bixbyite indium oxide, Mo$_{\mathrm{In}}$-Si$_{\mathrm{In}}$ associate, charge +2, spin 1, on the In site with 6 O at a mean 2.19 Å and the In site with 6 O at a mean 2.19 Å, about C1 symmetry, nucleus: In with 6 O at 2.12 to 2.33 Å, 3.4 Å from the atom with the most spin
functional: PBEsol on HSE06 geometries
quadrupole coupling eQVzz/h of ¹¹⁵In: -106 MHz
net spin on the atom (in its Voronoi cell): 0.002 electrons